First-principles data

## MoOCl$_{4}$ adsorbed on the clean Ru(0001) surface, coverage 0.99 per nm², reacted: split into MoOCl (on Ru) and 3 × Cl (on Ru), 3 Mo-Cl bonds opened
r2SCAN+rVV10 results
shortest bond from adsorbate Mo to surface Ru: 2.30 Å
shortest bond from adsorbate Cl to surface Ru: 2.45 Å
shortest bond from adsorbate O to surface Ru: 2.07 Å